Computed values

LDA predicts that HfZrTaVTe8 in P2/m has a DOS within ~0.4 eV of E_F of 0.576 states/eV per atom, a largest local magnetic moment (spin contribution) of 0.000 μB and a spin polarization ratio near the Fermi energy of 18.79 %.
PBEsol gives TaMoO4 in P21/c a DOS within ~0.4 eV of E_F of 0.472 states/eV per atom.
PBEsol predicts that a neutral vacant Fe site (site 1 of 2) in Fe6GaBi in P-6m2 (24 atoms/cell) has a DOS within ~0.4 eV of E_F of 0.821 states/eV per atom, a spin polarization ratio near the Fermi energy of -20.65 %, a total magnetic moment per cell of 37.52 μB and a largest local magnetic moment (spin contribution) of 2.316 μB.
PBE predicts that Zn replacing Al (next to 8 Al and 4 Mg) in MgAl3 in Cmmm (substituted fraction x = 1/24) has a DOS within ~0.4 eV of E_F of 0.351 states/eV per atom.
PBEsol predicts that TiTaGe2Si2 in F222 has a DOS within ~0.4 eV of E_F of 0.291 states/eV per atom.
PBE gives a neutral Ag-on-Al antisite in Al3Ag in Pm-3m (32-atom cell) (remark: doubtful) a DOS within ~0.4 eV of E_F of 0.361 states/eV per atom.
GFN1-xTB (tight binding) predicts that In replacing Ge (site 4 of 5) in Ge5Si2C in P3m1 (5% In substitution) has a DOS within ~0.4 eV of E_F of 0.178 states/eV per atom.
PBE gives Bi replacing Ge (next to 1 Ge, 4 Si and 5 W) in WGeSi in Cm (16.7% Bi substitution) a DOS within ~0.4 eV of E_F of 0.272 states/eV per atom.
LAK predicts that a neutral C interstitial in NiAl2 in I4/mmm (27-atom cell) has a DOS within ~0.4 eV of E_F of 0.308 states/eV per atom.
WC predicts that a neutral vacant Hf site in C49 HfSi2 in Cmcm (30 atoms/cell) has a DOS within ~0.4 eV of E_F of 0.224 states/eV per atom.
PBE gives Ga replacing Pt in W6RhPt in P4/mmm (substituted fraction x = 1/4) a DOS within ~0.4 eV of E_F of 0.771 states/eV per atom.
r²SCAN predicts that HfTaZr6Si8 in Pm has a DOS within ~0.4 eV of E_F of 0.295 states/eV per atom.